Relaxed structures from a DFT study of Se on C's site in SiC (P63mc); 4H polytype, on the hexagonal site of C

They can include metastable forms, forms that only their symmetry keeps from distorting, and reference structures, such as a clean host or a free molecule. Many lattices were held, and may come from another functional. Learned potentials proposed many of the starting structures, and made any amorphous part.

A supercell with the defect (79 C, 1 Se and 80 Si atoms, charge +1, net moment 1 μB), relaxed in HSE06:
160
Lattice="-6.1558 10.6622 0 7.6948 -2.6655 -10.0772 -12.3116 -5.3311 0" pbc="T T T"
Si -0.01 -5.324 -10.071
Si 1.526 -2.628 -10.073
Si 4.633 -2.62 -10.075
Si -3.075 -0.012 -10.074
Si 0.026 -0.007 -10.063
Si 1.571 2.648 -10.061
Si 0.012 5.336 -10.069
Si 3.069 5.32 -10.075
Si -4.887 2.511 -9.967
Si -3.076 5.645 -9.962
Si -1.094 2.411 -9.888
C -6.155 -5.328 -8.192
C -3.077 -5.333 -8.193
C -7.691 -2.668 -8.189
C -4.614 -2.662 -8.193
C -1.538 -2.664 -8.192
C 1.541 -2.661 -8.183
C 4.618 -2.659 -8.186
C -9.236 0 -8.185
C -6.166 -0.006 -8.187
C -3.075 0.003 -8.191
C 0.006 -0.016 -8.173
C 3.076 0.002 -8.187
C -10.778 2.664 -8.191
C -7.706 2.66 -8.189
C 1.562 2.671 -8.17
C -6.155 5.334 -8.191
C -0.001 5.331 -8.184
C -4.648 2.651 -8.147
C -1.53 2.663 -8.115
C -3.077 5.362 -8.143
Si -4.619 -6.222 -7.571
Si -6.155 -3.552 -7.57
Si -3.075 -3.553 -7.573
Si -0.002 -3.546 -7.557
Si -7.704 -0.898 -7.554
Si -4.62 -0.885 -7.569
Si -1.533 -0.893 -7.556
Si 4.613 -0.884 -7.566
Si -9.246 1.773 -7.556
Si -7.696 4.439 -7.569
Si -0.003 7.111 -7.555
Si 1.539 -0.889 -7.546
Si -6.192 1.757 -7.523
Si -3.08 1.768 -7.544
Si 0.033 1.761 -7.546
Si 3.086 1.778 -7.549
Si -4.628 4.45 -7.548
Si -1.531 4.449 -7.538
Si 1.544 4.439 -7.549
Si -3.079 7.143 -7.522
C -7.71 -6.226 -5.676
C -9.232 -3.557 -5.654
C -6.158 -3.552 -5.674
C -3.077 -3.553 -5.678
C -10.776 -0.889 -5.655
C -7.7 -0.891 -5.659
C -4.62 -0.872 -5.679
C -1.543 -0.887 -5.661
C 1.536 -0.891 -5.654
C -12.318 1.778 -5.661
C -9.24 1.776 -5.661
C -3.081 1.778 -5.658
C -10.775 4.44 -5.676
C -7.683 4.433 -5.682
C -4.616 4.441 -5.663
C -1.539 4.447 -5.653
C -6.158 7.108 -5.663
C -6.167 1.772 -5.647
C 0.009 1.77 -5.647
C -3.084 7.114 -5.643
Si -6.176 -5.342 -5.092
Si -4.616 -2.642 -5.093
Si -9.214 5.32 -5.094
Si -10.771 -2.667 -5.033
Si -7.697 -2.667 -5.041
Si -1.539 -2.662 -5.047
Si -12.311 0.002 -5.033
Si -9.238 -0.001 -5.036
Si -6.162 -0.002 -5.038
Si -3.078 0.005 -5.042
Si -0.001 -0.001 -5.034
Si 3.071 -0.001 -5.039
Si -10.778 2.664 -5.045
Si -7.701 2.663 -5.038
Si -4.618 2.664 -5.038
Si -1.533 2.665 -5.04
Si -6.153 5.331 -5.044
Si -3.078 5.332 -5.034
Si -4.623 8 -5.029
Si -1.542 7.997 -5.037
C -4.616 -2.638 -3.197
C -6.154 0.002 -3.15
C -3.079 0.005 -3.152
C -10.777 2.666 -3.151
C -7.693 2.667 -3.153
C -4.615 2.665 -3.154
C -1.537 2.667 -3.15
C -12.336 5.317 -3.195
C -9.209 5.318 -3.202
C -6.153 5.328 -3.156
C -7.697 7.999 -3.152
C -9.238 -5.336 -3.149
C -10.77 -2.665 -3.144
C -7.692 -2.667 -3.142
C -12.311 0.001 -3.147
C -9.232 0.002 -3.146
C -0.003 -0.003 -3.145
C -13.857 2.664 -3.148
C -3.08 5.329 -3.149
C -4.623 7.993 -3.143
Si -10.772 6.22 -2.844
Si -10.779 -4.442 -2.522
Si -7.708 -4.444 -2.532
Si -12.31 -1.776 -2.52
Si -9.235 -1.774 -2.517
Si -6.159 -1.766 -2.531
Si -3.069 -1.764 -2.533
Si -13.852 0.883 -2.521
Si -10.772 0.887 -2.519
Si -7.693 0.892 -2.517
Si -4.616 0.894 -2.521
Si -1.536 0.895 -2.522
Si -12.32 3.542 -2.532
Si -9.23 3.544 -2.532
Si -15.397 3.55 -2.519
Si -6.149 3.552 -2.522
Si -3.076 3.553 -2.52
Si -7.68 6.224 -2.534
Si -4.614 6.216 -2.515
Si -6.156 8.886 -2.516
C -10.793 -4.439 -0.626
C -12.306 -1.772 -0.625
C -9.232 -1.775 -0.623
C -6.176 -1.739 -0.626
C -13.852 0.869 -0.626
C -10.771 0.888 -0.624
C -7.69 0.891 -0.623
C -4.615 0.894 -0.623
C -1.531 0.906 -0.626
C -15.401 3.549 -0.623
C -12.343 3.513 -0.625
C -9.224 3.496 -0.642
C -6.137 3.546 -0.632
C -3.072 3.551 -0.625
C -13.902 6.217 -0.625
Se -10.707 6.185 -0.593
C -7.631 6.242 -0.641
C -4.597 6.214 -0.622
C -9.209 8.93 -0.626
C -6.157 8.887 -0.621
Si -13.845 -2.656 -0.004
Si -10.775 -2.663 -0.005
Si -12.307 -0.003 -0.004
Si -9.231 0.005 -0.002
Si -0.009 0 -0.002
Si -13.887 2.623 0
Si -4.609 2.668 -0.002
Si -15.445 5.321 0
Si -3.075 5.32 -0.002
